{"formula": "GeSi₇", "sg": "R3", "xc": "PBEsol", "remark": "without LO-TO splitting", "ω_max(Γ) [1/cm]": 450}
{"formula": "Ti2WZn", "sg": "Fm-3m", "xc": "PET-OMat-S (machine-learned potential)", "remark": "without LO-TO splitting", "ω_max(Γ) [1/cm]": 238}
{"formula": "YVS₄", "sg": "P-1", "case": "at a pressure of 3 GPa", "xc": "PET-OMat-S+D3(BJ) (machine-learned potential)", "remark": "without LO-TO splitting", "ω_max(Γ) [1/cm]": 542}
{"formula": "Cs2TeCl4Br2", "sg": "I4/mmm", "xc": "HSE06", "remark": "without LO-TO splitting", "ω_max(Γ) [1/cm]": 272}
{"formula": "La2ScSn2", "sg": "Immm", "xc": "PBEsol", "remark": "without LO-TO splitting", "ω_max(Γ) [1/cm]": 236}
{"formula": "Ti₆Ga₂C", "sg": "P4/mmm", "case": "under uniaxial strain of +1% in the [001] direction", "xc": "PBEsol", "remark": "without LO-TO splitting", "ω_max(Γ) [1/cm]": 732}
{"formula": "Ba₃B₂Ti₃O₁₂", "sg": "P-62m", "case": "under biaxial strain of +0.8% in the (0001) plane", "xc": "PBEsol", "remark": "without LO-TO splitting", "ω_max(Γ) [1/cm]": 1302}
{"formula": "Ga₂GeS", "sg": "R-3m", "xc": "HSE06", "remark": "without LO-TO splitting", "ω_max(Γ) [1/cm]": 169}
{"formula": "D019 Fe₃Ga", "case": "under biaxial strain of +0.8% in the (10-10) plane", "xc": "PBEsol", "remark": "without LO-TO splitting", "ω_max(Γ) [1/cm]": 303}
{"formula": "V₅Si", "sg": "R-3m", "xc": "HISS", "remark": "doubtful: the cells may differ in a second way, such as a distortion that only some of them made, so their differences needn't come from the stated change; without LO-TO splitting", "ω_max(Γ) [1/cm]": 521}
{"formula": "kotulskite (PdTe)", "sg": "P63/mmc", "case": "+1.2% uniaxial strain along [1-100]", "xc": "HSE06", "remark": "without LO-TO splitting", "ω_max(Γ) [1/cm]": 181}
{"formula": "RbLi₂SbBr₆", "sg": "R-3", "case": "under biaxial strain of +0.8% in the (0001) plane", "xc": "PBEsol", "remark": "without LO-TO splitting", "ω_max(Γ) [1/cm]": 264}